First-principles data

When a freestanding [100]-oriented nanowire, 2.04 nm in diameter, of Ta (Im3̄m, #229) (60-atom repeat unit) is calculated with PBEsol on rescaled r2SCAN geometries (remark: not checked against measurements), the energy ΔE above the bulk crystalline phase (T = 0 K) is 0.607 eV/atom and the surface excess energy based on nominal area at 0 K is 2.79 J/m^2.